DFT results

Crystal  Space group  Case  Functional  Result
Br$_{3}$CoLa$_{3}$  Pm-3m  -  PBE  ρ 5.393 g/cc; mean nearest-neighbour (NN) spacing 3.020 Å; a-axis lattice constant 6.039 Å; ⟨d$_{NN}$⟩ (Co site, 6-fold coordination) 3.020 Å
CdMgO$_{3}$Zn  Cm  (001) in-plane biaxial strain of +1%  HSE06@PBE  calculated E$_{g}$^dir 2.303 eV